| Compound | System | Method | Remark | Forward barrier E_a,fwd, referenced to the adsorbed reactant [eV] |
|---|---|---|---|---|
| the reaction Ru(PF2)2(PF3)* → Ru(PF2)2* + PF3* on Ru(0001) | - | optB88-vdW//rev-vdW-DF2 | the same calculation in rev-vdW-DF2 missed its lab check; a ligand is bound by another atom than usual | 0.44 |
| Mo(CO)_ads → Mo_ads + CO_ads on molybdenum (111) | - | optB88-vdW//rev-vdW-DF2 | the same calculation in rev-vdW-DF2 missed its lab check | 0.13 |
| the reaction RhCl(CO)2* → Rh(CO)2* + Cl* on Rh(111) precovered with 6.0 NH per nm² | 1.01 nm² cell | RPBE//rev-vdW-DF2 | the layer rearranges into a higher form than its reference, and a lower one may exist; the barrier may be too high, as the path starts above the reactants' lowest state; the saddle has no imaginary mode on a rigid slab | 0.54 |